Calculated properties

| Crystal | Space group | Case | Method | Remark | IP [eV] |
|---|---|---|---|---|---|
| Na2AgCl3 | I4/mmm | (100) surface, 7.8 Å film | DFT (r2SCAN) | - | 5.44 |
| CdCl2 | R-3m, no. 166 | two-dimensional crystal, 2 layers | DFT (LDA) | - | 8.11 |
| PtSSe | - | two-dimensional crystal | DFT (r2SCAN) | doubtful | 6.02 |
| LiYF4 | I41/a | (101) surface, 9.3 Å film | hybrid DFT (HSE06) | doubtful: the cell's symmetry or starting geometry may have kept it from a lower structure | 9.50 |
| HfSe2 | R-3m, no. 166 | two-dimensional crystal, 1 layer | r²SCAN+D3(BJ) | - | 5.90 |
| F6IrK(11-20) surface | R-3m, no. 166 | 3.8 Å film | DFT (r2SCAN) | - | 7.19 |
| alpha-GaHO2(0 1 0) surface | - | 7.4 Å film | rev-vdW-DF2 | - | 6.85 |
| MoS3SeW | Cm, no. 8 | two-dimensional crystal, 3 layers | r²SCAN+D3(BJ)-ATM | doubtful | 5.82 |
| S2Se2SnTi(1 1 0) surface | Imm2, no. 44 | 10.2 Å film | optB88-vdW | - | 5.91 |
| CaO6Ra2Se(1 1 0) surface | Fm-3m, no. 225 | 8.8 Å film | hybrid DFT (HSE06) | - | 5.87 |
| Cd2MgSSe2(0 1 0) surface | Immm, no. 71 | 11.0 Å film | DFT (r2SCAN) | - | 5.46 |
| ordered Cd0.5Zn0.5S(1 1 0) surface | Pmn21, no. 31 | 10.2 Å film | hybrid DFT (HSE06) | - | 6.57 |
| BiF6Rb(11-20) surface | R-3, no. 148 | 11.7 Å film | DFT (PBEsol) | - | 9.68 |
| F6NiPd(11-20) surface | R-3, no. 148 | 4.9 Å film | DFT (PBEsol) | - | 8.44 |
| AsP | P21/m, no. 11 | two-dimensional crystal, 1 layer | optB86b-vdW | - | 5.70 |
| HfPt2S3Se3 | Cm, no. 8 | two-dimensional crystal, 3 layers | r²SCAN+rVV10 | doubtful | 5.75 |
| BaF4Mg(0 1 0) surface | Cmc21, no. 36 | 7.3 Å film | DFT (r2SCAN) | - | 8.74 |
| CsBaIrH6 | F-43m | (110) surface, 11.7 Å film | hybrid DFT (HSE06) | - | 4.88 |
| CdGaNO(1 1 0) surface | Pca21, no. 29 | 8.9 Å film | DFT (PBEsol) | - | 5.55 |
| KNa2P(1 0 0) surface | Pmmn, no. 59 | 14.7 Å film | HSE12 | - | 3.55 |
| AgCl6Tl2V | - | film with its surfaces parallel to the (10-10) planes, about 12 Å thick (on the ordered crystal's own axes), with F for the outermost Cl | hybrid DFT (HSE06) | - | 6.57 |
| I3In2Na(0 0 1) surface | Immm, no. 71 | 7.2 Å film | DFT (LDA) | - | 5.03 |
| Rb2PdH2 | I4/mmm | (110) surface, 9.0 Å film | hybrid DFT (HSE06) | - | 3.44 |
| BeS2Zn(0 1 0) surface | Cm, no. 8 | 3.6 Å film | HISS | - | 7.54 |